At the r2SCAN+rVV10 level, the (201) Sr3PtBi2 surface in Pnma shows a specific surface energy of 0.73 J/m2.
According to r2SCAN+rVV10, the (111) K2NH2 surface in C2 has a specific surface energy of 0.11 J/m2.